Calculated properties

With r2SCAN+rVV10, we obtain for the 180° domain wall parallel to (101̄0) in CdSe (wurtzite, P6_3mc) (IDB* in the zigzag configuration) (remark: this method missed its lab check) a lattice expansion perpendicular to the wall plane of 10 pm.